Calculated properties

Compound  Space group  Method  Result
scandium nickel silicide (ScNi₅Si₂)  Immm  r2SCAN  minimum Ni–Si interatomic distance 2.22 Å; minimum Sc–Si interatomic distance 2.80 Å
CaCuScTeS₂  Cmcm  r2SCAN  mean Bader effective charge Q_B of Ca 1.52 e; mean Bader effective charge Q_B of Cu 0.24 e; mean Bader effective charge Q_B of Sc 1.81 e; mean Bader effective charge Q_B of Te -1.02 e; mean Bader effective charge Q_B of S -1.28 e
rubidium gallium bromide (Rb₄GaBr₇)  C2  r2SCAN + spin-orbit coupling  VB spin splitting 5 meV; spin splitting Δ_CB 0.00 meV
Ba₄PN  P2/m  r2SCAN+rVV10  single-crystal elastic constant C46 0.1 GPa
niobium telluride (NbTe₃)  P2₁/m  r2SCAN+rVV10  mean Bader effective charge Q_B of Nb 1.27 e; mean Bader effective charge Q_B of Te -0.42 e
thallium chromium sulfide (TlCrS₂)  P2₁/m  r2SCAN  V_zz at the Tl nucleus -14.6 ×10²¹ V/m²; quadrupole asymmetry parameter for thallium 0.08; V_zz at the Cr nucleus 0.87 ×10²¹ V/m²; quadrupole asymmetry parameter for chromium 0.28; modulus of the chromium nuclear quadrupole coupling e²Qq/h 3.14 MHz; highest nuclear quadrupole resonance frequency of chromium 1.59 MHz
Ba₄SeSI₂  P2/m  r2SCAN+rVV10  density of states at the Fermi level with spin-orbit coupling 0.48 per eV per atom
intermetallic SrPt₃Zn₂  P6/mmm  r2SCAN  minimum Pt–Zn interatomic distance 2.57 Å; minimum Sr–Zn interatomic distance 3.24 Å
intermetallic Sc₂CrFe₃  P6₃/mmc  r2SCAN  Sc 3d orbital occupancy per atom 1.9; centroid of the occupied Sc 3d PDOS (E_F = 0) -1.71 eV; Cr 3d orbital occupancy per atom 5.1; centroid of the occupied Cr 3d PDOS (E_F = 0) -2.47 eV; Fe 3d orbital occupancy per atom 6.7; centroid of the occupied Fe 3d PDOS (E_F = 0) -2.54 eV
La2PdInO6  P21/c  r2SCAN shifted to the HSE06 gap  n(589 nm) at 27° from the a axis 2.68; refractive index at 61° from [001] at a wavelength of 589 nm 2.77; index of refraction at 9° to the b-axis for a wavelength of 589 nm 3.10
K4MnSc3Te8  R-3m  r2SCAN+rVV10  current spin polarization 86 %
intermetallic La₂RhPd₃Sn₂  P3m1  r2SCAN  V_zz at the Rh nucleus 6.66 ×10²¹ V/m²; quadrupole asymmetry parameter for rhodium 0.00
C₁₃H₁₉NO  Cc  r2SCAN+rVV10  C 2p orbital occupancy per atom 3.0; band center ε_2p − E_VBM of occupied C states -4.21 eV; H 1s orbital occupancy per atom 0.7; band center ε_1s − E_VBM of occupied H states -4.79 eV; O 2p orbital occupancy per atom 4.8; band center ε_2p − E_VBM of occupied O states -3.12 eV
intermetallic Ca₂₈Ga₁₁  Imm2  r2SCAN  net magnetization 0.008 T; spin polarization P at the Fermi energy 66 %
Ba3CaS4  P4/mmm  r2SCAN+rVV10  density of states effective mass for electrons 0.70 m0; electron effective density of states (Nc) at 300 K 1.5e+19 cm^-3; E_CB2 − E_CB1 0.00 eV; hole effective mass 0.91 m0; valence band DOS mass 3.0 m0; 300 K effective density of valence-band states N_V 1.3e+20 cm^-3
RbSrVBr6  P-31c  r2SCAN+U+rVV10  computed band-gap energy 1.5 eV